Calculated properties

compound, space group, case, method, remark, result
Al1 O6 Sr2 Zr1, No. 225, -, rMS-RPBEl, -, volume per atom 12.9 A^3/atom
I1 La1 O4 P2, No. 123, -, HSE06, -, formation enthalpy -1.34 eV atom⁻¹
Ag1 Mg2 Sc1, No. 216, -, rev-vdW-DF2, -, density of states within about 0.2 eV of the Fermi energy 0.597 states/eV per atom; mean Fermi speed 4.459 10⁵ m/s
Ti2Cd, C2/m, -, r2SCAN, "doubtful: the average over energy may be far from the value at the Fermi level itself, and can even change the other way", density of states within about 0.4 eV of the Fermi energy 0.672 states/eV per atom
Ba1 O8 S1 Se1 Sr1, No. 156, "+1% biaxial strain in the (10-10) plane, other dimensions held", PBEsol, -, minimum optical phonon frequency ω_min at the Γ point (imaginary modes negative) -47.02 cm-1; ⟨ε∞⟩ 2.578; direction-averaged n(0) 1.606
Ba2 H5 Ir1, No. 107, -, PET-OMAD-S (machine-learned potential), -, arithmetic mean of the Voigt and Reuss shear moduli 22.33 GPa; Young's modulus E in the Hill approximation 55.60 GPa; single-crystal elastic constant C11 58.26 GPa; single-crystal elastic constant C12 32.64 GPa; single-crystal elastic constant C13 19.06 GPa; single-crystal elastic constant C33 68.67 GPa
Au1 La2 Li1 O2 Se2, No. 115, +0.8% biaxial strain in the (001) plane, TM, -, volume per atom 19.0 A^3/atom
SrMgZnGa2, I-4m2, -0.75% biaxial strain in the (110) plane, PBEsol, -, minimum optical phonon frequency ω_min at the Γ point (imaginary modes negative) 90.45 cm-1
Cr2Mn, Cmcm, -1.6% biaxial strain in the (010) plane, MEAM (force field), -, minimum optical phonon frequency ω_min at the Γ point (imaginary modes negative) 97.37 cm-1
Ba1 Pb1 S4 Sr2, No. 10, -, PET-OMAD-S (machine-learned potential), -, formation enthalpy -1.75 eV atom⁻¹
C1 N3 Ti1 V3, No. 221, -, PBEsol, doubtful, electron-phonon coupling strength λ 1.594; electron mean free path λ (300 K) 1.284 nm
C3 N3 Ta1 Ti5, No. 99, -, r2SCAN, -, intrinsic resistivity at 300 K 25.1 uOhm cm